{"formula": "EtSH adsorbed on bare hexagonal La2O3(0001)", "case": "coverage 0.83 per nm², intact", "xc": "r²SCAN+rVV10", "remark": "at best metastable, as a reacted form is lower in r2SCAN+rVV10", "shortest bond from adsorbate S to surface La [Å]": 3.20}